Computed values

Calculations on intermetallic Ru₂₀CuRh₁₁Pt₈ (space group P3m1) with r2SCAN+rVV10 yield a density of states N(E) averaged over approximately EF ± 0.4 eV of 1.105 states/eV per atom.

With r2SCAN+SOC, we obtain for the Ce_La defect in lanthanum ruthenium boride (LaRu₄B₄) (space group P4₂/n) (1 of 4 replaced) a density of states N(E) averaged over approximately EF ± 0.4 eV of 0.539 states/eV per atom.

With HSEsol, we obtain for the Re_Zr defect (3-fold site) in hexagonal ZrO (space group P6̄2m) (1 of 18 replaced) a density of states N(E) averaged over approximately EF ± 0.4 eV of 0.180 states/eV per atom.

With PBEsol, we obtain for the neutral V_Pd defect in intermetallic Sc₄Ru₃Pd (space group P4/mmm) (supercell of 32 atoms) a density of states N(E) averaged over approximately EF ± 0.4 eV of 0.612 states/eV per atom.